formula & space group & system & functional & remark & result \\
\hline
amorphous In-Ga-Zn oxide (In:Ga:Zn = 1:3:2) & - & O atom (neighbours Ga at 1.86 Å (which has 4 O), Ga at 2.04 Å (5 O), Zn at 2.14 Å (5 O), In at 2.41 Å (6 O); 2.33 Å from the defect) at an O vacancy (charge +2; the missing O was bonded to 2 Ga and 1 Zn; nearest metals Ga at 2.0 Å, Zn at 2.2 Å, Ga at 2.2 Å, Ga at 2.9 Å and Ga at 2.9 Å) & r2SCAN with a full core hole & such values missed their lab check; a learned potential made the glass & shift of the onset of the O K-edge absorption (relative to the same atom without the defect) 0.19 eV; shift of the centroid of the O K-edge absorption (relative to the same atom without the defect) -0.11 eV \\
OH-terminated α-cristobalite SiO$_{2}$(101) with 4.9 single Si-OH groups per nm² & - & band of the rock of CH3 bonded to O (4 modes per cell) at the reacting site after the step O-Hf(OMe)3* + H2S → O-Hf(OMe)2(SH)* + MeOH (earlier: Hf(OMe)4 monomer binds at O-H and loses OMe as MeOH), 1.6 nm² supercell & r2SCAN+rVV10 & such values missed their lab check in r2SCAN+rVV10; the product may have lower forms & harmonic wavenumber of the band's lowest mode 1174 cm-1; harmonic wavenumber of the band's highest mode 1182 cm-1 \\
bilayer of MoSiGeN4 (N-Ge-N-Mo-N-Si-N from the bottom) on MoSi2N4 in AbBcBbA AbBcBbA stacking & - & bottom-up stacking notation, uppercase anions, strained into a commensurate 1×1 cell & LDA & not checked against measurements & energy relative to AbBcBbA BcCaCcB stacking 46.35 meV per unit cell; interlayer spacing between the facing atomic planes 3.567 Å; electrostatic potential step (vacuum above minus below) 555.2 mV \\
niobium disilicide (NbSi$_{2}$) & P6$_{2}$22 & Co diffusion by exchange with a vacancy, substitutional on the Si site, paired with V_Si & r2SCAN & this method missed its lab check & activation energy of diffusion at a fixed vacancy concentration 0.57 eV \\
amorphous InGaZnO4 (cooled at 3 K/ps) & - & O atom (neighbours Ga at 1.85 Å (which has 5 O), Zn at 2.15 Å (4 O), In at 2.23 Å (6 O), In at 2.25 Å (5 O); 2.44 Å from the defect) at an O vacancy (charge +2; the missing O was bonded to 2 In and 1 Ga; nearest metals Ga at 2.3 Å, In at 2.5 Å, Zn at 2.6 Å, In at 2.9 Å and Zn at 3.2 Å), 1 eV broadening, energy scale calibrated to ZnO's measured peak & r2SCAN with a full core hole & such values missed their lab check; a learned potential made the glass; includes a lasting rearrangement of the glass & onset of the O K-edge absorption (where the cross-section reaches 0.25 Mb) 531.93 eV; centroid of the O K-edge absorption (over 528 to 548 eV) 538.53 eV; peak energy of the O K-edge absorption (1st of 3 peaks) 533.7 eV; peak energy of the O K-edge absorption (2nd of 3 peaks) 538.2 eV; peak energy of the O K-edge absorption (3rd of 3 peaks) 543.6 eV \\
fluorinated anatase TiO2(001), with 4.7 terminal F per nm² & - & etch step *TiF + *O + HF(g) + HF(g) → *TiF-F + *O-H + HF(g) (HF splitting its H-F bond over TiF and O, with a second HF as the proton's relay), 1.28 nm² cell & r2SCAN+rVV10 & not checked against measurements & co-adsorption energy of both molecules before reaction (negative if bound) -1.42 eV; reaction energy (from the separated reactants to the separated products) -1.06 eV; reaction energy (from the separated reactants to the adsorbed products, before desorption) -1.47 eV; desorption energy of the gaseous product 0.41 eV \\
gaseous SbCl2(OiPr)⁻ & - & doublet, anion of: dichloro(isopropoxo)antimony & ωB97X-D3(BJ) & - & Hirshfeld charge on the Sb atom 0.26 e; Hirshfeld charge on each Cl atom -0.46 e; Hirshfeld charge on the isopropoxo ligand -0.33 e; Hirshfeld spin population on the Sb atom 0.82; Hirshfeld spin population on each Cl atom 0.05; Hirshfeld spin population on the isopropoxo ligand 0.07 \\
N diffusion along the coincidence interface of Ir(111) with Ti-terminated TiN(111) & - & matched at 16:13 surface cells, rotated by 13.9°, TiN strained by 0.8% and 0.8% & PBEsol & the same calculation in r2SCAN missed its lab check; an idealized interface & migration barrier of the interstitial N (along [-101]) 2.19 eV; migration barrier of the interstitial N (along [1-21]) 2.19 eV \\
the reaction MoOCl4* + SiI3* → MoOCl3* + SiClI3* on Si-terminated hexagonal MoSi2(10-11) & - & - & harmonic transition-state theory on rev-vdW-DF2 & this method missed its lab check on barriers; the surface itself rearranges; the path may rise further; only an estimate, as no saddle converged; further bonds break past the saddle & log10 of the backward rate constant in s⁻¹ (300 °C, per site at unit coverages) 0.7 \\
gaseous Pd(O2CH)2 & - & name: bis(formato)palladium & binary-encounter-Bethe (BEB) theory on G0W0 levels//ωB97X-D3(BJ) & not checked against measurements & peak total electron-impact ionization cross section 15.8 Å²; electron energy at the peak of the ionization cross section 92 eV \\
3C-carborundum & - & $\mathrm{Co_{Si}}$ center, overall spin moment 0 μB when the defect charge is +1, 1 μB when it is 0 & r2SCAN & from an extrapolated curve; such barriers missed their lab check, and real ones can be far lower & classical capture barrier from the configuration-coordinate curves (electron capture at charge +1) 0.20 eV \\
V_O near the Si$_{4}$O$_{5}$N$_{2}$/Si(001) interface & - & 1.3 Å into the Si from interface 2, total charge 0, reaction: Si-Si + H2 → Si-H + H-Si & HSE06 & one path at one site in one model; not checked against measurements & forward barrier 1.05 eV; reverse barrier 1.49 eV; reaction energy (final less initial state) -0.44 eV \\
P-doped silica glass (PSG, atomic P/Si = 1/8, Si$_{32}$P$_{4}$O$_{74}$ supercell) & - & reaction P-O + HBr → P-Br + H-O of one molecule with one P-O bond, at one 1.54 Å bond picked as typical, with the attacked P bonded to 4 O, and the leaving O to 1 P and 1 Si at an angle of 157° to the bond, before the molecule comes & r2SCAN+rVV10 & the glass is a bond-switching model & Bader charge of the attacked P 3.77 e; Bader charge of the leaving O -1.61 e \\
reaction Ir(MeCp)(cod)* → Ir(MeCp)* + cod* on Ir(211) precovered with 7.7 NH per nm² & - & 1.82 nm² cell, cod: 1,5-cyclooctadiene & harmonic transition-state theory on rev-vdW-DF2 & this method missed its lab check on clean surfaces' barriers; DFT didn't follow the whole path; may be too fast, as any rise to the separated fragments isn't counted & log10 of the forward rate constant in s⁻¹ (200 °C) -3.4; log10 of the forward rate constant in s⁻¹ (300 °C) -0.4; log10 of the forward rate constant in s⁻¹ (400 °C) 1.7; log10 of the reaction probability per collision from the gas (300 °C, if the layer doesn't block it) -9.9 \\
gas-phase silylation Co(Me-amd)2 + Si2H6 → Co(Me-amd)(SiH3) + SiH3N(C(CH3)(NCH3))(CH3) & - & Me-amd: N,N'-dimethylacetamidinate & ωB97M-V//ωB97X-D3(BJ) & not checked against measurements & reaction enthalpy at 298 K 63.6 kJ/mol; Gibbs energy of reaction at 100 °C and 1 bar 50.7 kJ/mol; Gibbs energy of reaction at 200 °C and 1 bar 47.4 kJ/mol; Gibbs energy of reaction at 300 °C and 1 bar 44.3 kJ/mol; Gibbs energy of reaction at 400 °C and 1 bar 41.2 kJ/mol \\
monoclinic (P21/c) HfO2 with Y on 12.5% of the cation sites and W on 6.25% of the cation sites & - & stress-free, one quasi-random Hf26Y4W2O64 cell & PBEsol & - & mean static permittivity (at fixed strain) 19.6; lowest principal static permittivity (at fixed strain) 15.7; middle principal static permittivity (at fixed strain) 20.4; highest principal static permittivity (at fixed strain) 22.5 \\
amorphous phase of In-Ga-Zn-O with 4:1:1 cation stoichiometry & - & In atom (bonded to 5 O at 2.03 to 2.53 Å), quenched structure 7, no defects & r2SCAN & such values missed their lab check, which had only other elements; a learned potential made the glass & quadrupole coupling C_Q of ¹¹⁵In 248 MHz; field-gradient asymmetry η 0.60 \\
bilayer of GaSe-type Ga2SeTe (Se-Ga-Ga-Te from the bottom) on ZrSe2 sliding from AbC AccA to AbC BaaB stacking & - & bottom-up stacking notation, uppercase anions, strained into a commensurate 1×1 cell & LDA & not checked against measurements & lattice constant 3.789 Å \\
perovskite CaTiO$_{3}$ with 1 Mg and 2 Nb both substituting for Ti per 8 formula units & - & most favorable arrangement found, cell and ions relaxed, space group P1, referred to pseudo-cubic axes a ≤ b ≤ c & PBEsol & not checked against measurements; the cell is polar, so this may be a frozen ferroelectric's response; includes local shifts around the defects & ionic polarization from formal charges 5.2 μC/cm² \\
hafnium diboride (HfB$_{2}$) & P6/mmm & Ir diffusion by exchange with a vacancy, substitutional on the Hf site, paired with V_Hf & PBEsol on r2SCAN geometries & the same calculation in r2SCAN missed its lab check; may not be converged with the cell's size & activation energy of diffusion at a fixed vacancy concentration 4.62 eV \\
gaseous GeCl2(NH3) & - & name: amminedichlorogermanium & binary-encounter-Bethe (BEB) theory on Hartree-Fock orbitals with an ωB97M-V threshold & this method missed its lab check & peak total electron-impact ionization cross section 13.0 Å² \\
amorphous In-Ga-Zn oxide (In:Ga:Zn = 1:2:1) & - & O atom (bonded to 2 In, 1 Ga and 1 Zn; 2.54 Å from the defect) at interstitial H (charge +1; as a hydroxyl; nearest metals Zn at 2.4 Å, Ga at 2.5 Å, In at 2.7 Å, Zn at 2.8 Å and Zn at 2.9 Å) & HSE06 on r2SCAN geometries & such values missed their lab check; a learned potential made the glass & quadrupole coupling C_Q of ¹⁷O 4.31 MHz \\
interstitial O in amorphous Ga-Zn oxide (Ga:Zn = 2:1) & - & Fermi level at the conduction band minimum, against ½O2 & HSE06 (relaxed in HSE06) & a learned potential made the glass; not checked against measurements, and a related check on crystals missed & standard deviation over sites of the formation energy (charge 0) 0.17 eV; standard deviation over sites of the formation energy (charge -1) 0.31 eV; standard deviation over sites of the formation energy (charge -2) 0.42 eV \\
bare (110)-oriented RuAl surface & - & ordered monolayer of the alcohol C12H26O (R-OH → RO* + ½ H2, R = dodecyl), 5.32 molecules/nm², 2 per cell & BEEF-vdW on rev-vdW-DF2 geometries & not checked against measurements; r2SCAN+rVV10's magnetism here may be an artefact & reaction energy per molecule (from the uncoated surface and the gas, negative if favourable) -1.33 eV; work function of the uncoated surface 4.91 eV \\
ferroelectric LiNbO3 & R3c & Ag on Li's site & DD-RSH-CAM & a less sure level; a charge may not be stable & zero phonon line (electron capture at charge +1) 3.90 eV; relaxation energy (electron capture at charge +1) 1.43 eV; mean phonon energy (electron capture at charge +1) 60 meV; lower bound on the Huang Rhys factor (electron capture at charge +1) 23.9; classical barrier to nonradiative capture (electron capture at charge +1) 1.06 eV; emission peak if radiative (electron capture at charge +1) 2.47 eV \\
ZrSiO4 & I41/amd & Ir on Si's site & DD-RSH-CAM & spin-orbit coupling matters here, and is left out; less sure for a partly filled d or f shell & transition level above valence band (-3/-4) 6.55 eV; transition level below conduction band (-3/-4) 1.45 eV \\
diamond cubic Si & Fd-3m & Ga on Si's site next to Pt on Si's site, in its lowest form at each charge & DD-r2SCAN & the spin is unsure & lowest principal value of the elastic dipole (positive if it expands the crystal) (charge -1, Fermi level at the valence band top) -6.0 eV; middle principal value of the elastic dipole (positive if it expands the crystal) (charge -1, Fermi level at the valence band top) -4.0 eV; highest principal value of the elastic dipole (positive if it expands the crystal) (charge -1, Fermi level at the valence band top) 12.0 eV \\
P63mc GaN containing 1.2×10²¹ cm⁻³ of Bi_N substitutional defects (2.78% of N sites) & - & periodically repeated neutral dopants, lattice constants fixed at the undoped r2SCAN values, no SOC & HSE06 on r2SCAN geometries & not checked against measurements & theoretical mean energy of the lowest impurity band in the gap (above the valence band edge) 0.86 eV; theoretical bottom of the lowest impurity band in the gap (above the valence band edge) 0.82 eV; theoretical top of the lowest impurity band in the gap (above the valence band edge) 1.02 eV; filling of the lowest impurity band in the gap 100 %; share on Bi of the lowest impurity band in the gap 38 %; share on Bi's neighbors of the lowest impurity band in the gap 22 % \\
AlSc & Pm$\bar{3}$m & $\mathrm{Ru_{Sc}}$ center, rich limits from the elemental reference phases or the onset of spontaneous vacancy formation, neglecting secondary compound phases & r2SCAN & not checked against measurements; may not be converged with the cell's size & solution energy (Sc-rich, Ru from bulk Ru) 0.44 eV; solution energy (Al-rich, Ru from bulk Ru) -0.55 eV \\
aluminium nitride (AlN) & - & $\mathrm{Ir_{Al}}$ center, charge +1, spin 1/2, about C1 symmetry, nucleus: N with 3 Al at 1.89 to 1.92 Å and 1 Ir at 1.98 Å, 1.98 Å from the atom with the most spin & PBEsol on HSE06 geometries & - & isotropic ¹⁴N hyperfine coupling a 0.84 MHz; axial ¹⁴N hyperfine coupling b (A∥ = a + 2b) 4.59 MHz; quadrupole coupling eQVzz/h of ¹⁴N 3.34 MHz; net spin on the atom (in its Voronoi cell) 0.089 electrons \\
Zn$_{4}$SeS$_{3}$ & P$\bar{4}$3m & $\mathrm{Ta_{Zn}}$ center, chemically ordered alloy, elemental reservoirs (Δμ$_{i}$ = 0 for all species) & rev-vdW-DF2 with HSE06 band edges & not checked against measurements & formation energy with Fermi level in mid gap 2.48 eV; most stable charge with Fermi level in mid gap 1 e \\
amorphous phase of In-Ga-Zn-O with 3:1:1 cation stoichiometry & - & In atom (bonded to 7 O; 3.98 Å from the defect) at an O vacancy holding one H (charge -1; as H on metal; the missing O was bonded to 2 In and 2 Zn; nearest metals Zn at 1.9 Å, In at 2.2 Å, In at 2.3 Å, Zn at 2.3 Å and Zn at 3.0 Å) & LAK on r2SCAN geometries & such values missed their lab check, which had only other elements; a learned potential made the glass; it may ionize in a larger cell; metals trap two of the electrons, and in HSE06 such forms are almost never as stable as charge +1; the sign means little, as η is near 1 & quadrupole coupling C_Q of ¹¹⁵In -142 MHz \\